Q: What does HSE06 give for a nitrogen monovacancy (VN) in PNF2 in Cmc21?
A: The (1+/0) thermodynamic transition level above the valence band edge is 3.35 eV, the (1+/0) thermodynamic transition level below the conduction band edge is 4.31 eV, the (0/1−) thermodynamic transition level above the valence band edge is 3.83 eV and the (0/1−) thermodynamic transition level below the conduction band edge is 3.83 eV.

Task: estimate the r2SCAN+rVV10 result for the (111) surface of Tm2MgSe4 in Fd-3m (ending in half a plane of Tm over Mg) (remark: 4f levels left out).
Answer: occupied surface-state level above the bulk VBM 0.44 eV and directionally averaged tensile surface stress 0.2 N/m

Q: What does r2SCAN+rVV10 give for the Ag3BiTe4(100) surface in C2/m (terminated by Te over 2 Ag and, on the other side, terminated by AgBiTe2 over Te)?
A: The mean surface energy γ is 0.47 J/m2 and the average tensile surface stress (τ11 + τ22)/2 is 1.0 N/m.

Task: estimate the r2SCAN result for the Sc2GeS(10-11) surface in R-3m (terminated by a half layer of Ge over Sc).
Answer: WF 2.88 eV